First-principles data

one K atom on a perfect GaSe monolayer without a substrate, transition state for permeation through the layer by r2SCAN+rVV10 (remark: the spin state depends on the k-mesh) -> local magnetic moment on the K atom from Hirshfeld partitioning 0.00 μB, total magnetization 1 μB